Computed values

* trigonal Zn5HgS6 (P3m1): PBE+D3 hole mass (harmonic mean over directions) 0.519 m_e
* tetragonal AgTa (P4/nmm): PBEsol lowest optical phonon at the zone centre (negative if imaginary) 114.8 cm⁻¹
* hexagonal ordered Ge0.75Si0.25 (P-6m2): LDA lowest optical phonon at the zone centre (negative if imaginary) 50.71 cm⁻¹
* monoclinic PdN6H12O4 (C2/m): r²SCAN+rVV10 theoretical band gap 0.17 eV
* hexagonal MoSSe (P-6m2): LDA lowest optical phonon at the zone centre (negative if imaginary) 32.54 cm⁻¹
* cubic PbTlLi2 (Fm-3m), on the lattice of Li2CdPb: PBEsol shear modulus (Hill average) 23.62 GPa, Young's modulus (Hill average) 62.05 GPa, elastic constant C11 73.90 GPa, elastic constant C12 46.23 GPa, elastic constant C44 33.79 GPa, Poisson's ratio (Hill average) 0.314
* Na3AlSiSe (Ima2): PBEsol density 2.292 g/cm³, mean distance to the nearest neighbour 2.729 Å, lattice constant a 6.113 Å, lattice constant b 13.67 Å, lattice constant c 7.039 Å, mean distance from the Si site to its 2 nearest neighbours 2.454 Å
* hcp cadmium (P63/mmc), -4.5% biaxial strain in the (10-10) plane: r2SCAN (remark: doubtful) density of states within about 0.2 eV of the Fermi level 0.324 states/eV per atom, mean Fermi velocity 12.74 10⁵ m/s, energy relative to the unstrained cell 22.89 meV/atom, mean in-plane stress, positive in tension -2.381 GPa